AlN(10-10), with one OH on each top Al and one H on each top N, after adsorbing 6.5 HF per nm², surface unit cell of 0.93 nm²
functional: r2SCAN+rVV10
remark: a rebuilt layer, which a real surface needn't reach; the starting surface has a lower form
mean q_Bader(N) before modification, lifted surface N bonded to 1 added H atoms: -2.09 e
mean q_Bader(N) after modification, lifted surface N bonded to 1 added H atoms: -1.21 e
mean bond length before surface treatment for the retained back bonds to aluminum of a lifted surface nitrogen atom binding 1 added H: 1.896 Å
average length of the intact N–Al back bonds after surface modification (lifted surface N bonded to 1 added H): 1.906 Å